Computed values

Within r2SCAN meta-GGA, Mg at the Σ9 (221)[1-10] symmetric tilt grain boundary in fcc Ir (substituting for Ir, 1.13 solute atoms per nm²) is found to have a smallest distance between an magnesium atom and any iridium atom of 2.69 Å, a Bader charge on the magnesium solute of 1.65 e and an extra boundary-normal displacement of the grains compared with the clean boundary (positive = expansion) of 0.00 Å.